Simulation summary

- β-Ga₂O₃ [C2/m], Ag interstitial: DFT-r2SCAN Ag–O nearest-neighbour bond length for charge +3 1.89 Å, Ag–O nearest-neighbour bond length for charge +2 1.96 Å, Ag–O nearest-neighbour bond length for charge +1 2.02 Å